Crystal	Symmetry	Case	Method	Remark	Result
GaInZnO4	R3m, No. 160	calcium at the indium position (CaIn)	HSE06	not checked against measurements	maximum stable charge state, q_max 1 e; minimum stable charge state -1 e
Al8SbAs7	F-43m, No. 216	titanium at the aluminum position (TiAl), ordered alloy, 16e site, 4 As neighbours at a mean 2.48 Å	HSE06	this method missed its lab check	maximum stable charge state, q_max 1 e; minimum stable charge state -1 e
baddeleyite (ZrO2)	-	cerium at the zirconium position (CeZr)	DD-RSH-CAM	a further charge may be stable; not checked against measurements	maximum stable charge state, q_max 0.00 e
Te-I	-	potassium in an interstitial position (K_i)	HSE06	a lower state may be missing; this method missed its lab check	maximum stable charge state, q_max 1 e; minimum stable charge state 0.00 e
anatase TiO2	I41/amd	Ge on Ti's site	DD-RSH-CAM	a further charge may be stable	maximum stable charge state, q_max 1 e
CuAu-ordered AlGaAs2	P-4m2, No. 115	iron in an interstitial position (Fe_i), chemically ordered alloy	DD-RSH-CAM	a lower state may be missing; this method missed its lab check	maximum stable charge state, q_max 2 e; minimum stable charge state 0.00 e
InAl3As4	P-43m	Nb on Al's site, an ordered alloy	r2SCAN with HSE06 band edges	a charge may not be stable	maximum stable charge state, q_max 2 e; minimum stable charge state -1 e
MgZn3Se4	P-43m	Cu on Zn's site, an ordered alloy	HSE06	this method missed its lab check	maximum stable charge state, q_max 0.00 e; minimum stable charge state -1 e